ZrSe2, 2D form, fixed ZrS2 cell; DFT-r2SCAN; electron affinity: 5.22 eV
ScGeBiTe4, 2D form, under an in-plane biaxial strain of +0.75%; DFT-HSE06 (remark: doubtful); electron affinity: 4.99 eV
Ge2Bi2Se5, 2D form, under an in-plane biaxial strain of +0.5%; DFT (LDA); electron affinity: 5.16 eV
ScSbSe3, 2D form; DFT-HSE06 (remark: doubtful); electron affinity: 4.99 eV
ordered W0.5Mo0.5O3, 2D form, under an in-plane biaxial strain of -0.8%; TASK (remark: doubtful); electron affinity: 6.67 eV
VOCl, 2D form, under an in-plane biaxial strain of +2.4%; DFT-HSE06 (remark: doubtful: this k-mesh is coarse for a metal); electron affinity: 4.83 eV
CdBr2, 2D form, uniaxial ΔL/L0 = +1% along the in-plane direction orthogonal to a shortest lattice vector; DFT-r2SCAN; electron affinity: 3.72 eV
InSiTe3, 2D form, under an in-plane biaxial strain of -3%; DFT-HSE06; electron affinity: 4.01 eV
PuBr3, sheet; LDA+U+SOC; electron affinity: 4.53 eV
Sb2SeS2, sheet; HSE06@PBE; electron affinity: 4.01 eV
PbI2, 2D form, under an in-plane biaxial strain of +1%; rSCAN; electron affinity: 3.95 eV
CuCl2, 2D form, uniaxial ΔL/L0 = -2.4% along the in-plane direction orthogonal to a shortest lattice vector; r2SCAN+D4; electron affinity: 6.30 eV
ordered GeSe0.5Te0.5, 2D form; HLE17 (remark: doubtful); electron affinity: 4.38 eV
GaB3N2P2, 2D form; DFT-r2SCAN (remark: doubtful); electron affinity: 3.43 eV
InCl3, sheet, on the lattice of InBr3; DFT (LDA); electron affinity: 4.83 eV
SnCdSe2, 2D form; HSE06@PBE (remark: doubtful); electron affinity: 4.29 eV
ScSb3Se4Te2, 2D form; LAK (remark: doubtful); electron affinity: 4.57 eV
ordered Sn0.5Ge0.5S2, 2D form, fixed SnGeSe4 cell; vdW-DF-cx; electron affinity: 5.89 eV
ordered Hf0.75Ti0.25S2, 2D form, under an in-plane biaxial strain of -3%; DFT-PBEsol; electron affinity: 5.61 eV
WS2, sheet, +1% biaxial strain in its plane; DFT-HSE06; electron affinity: 4.21 eV
SnSe, 2D form, under an in-plane biaxial strain of +6%; DFT-r2SCAN (remark: doubtful: it relaxed to a cell whose proportions differ from the given one's by over 8%); electron affinity: 3.45 eV
GeSb2Se4, 2D form; TASK (remark: doubtful); electron affinity: 4.09 eV
SnGeS3, 2D form, under an in-plane biaxial strain of +2%; HSE06@PBE; electron affinity: 3.47 eV
AmOBr, sheet, +1.5% biaxial strain in its plane; DFT-HSE06 (remark: doubtful); electron affinity: 4.43 eV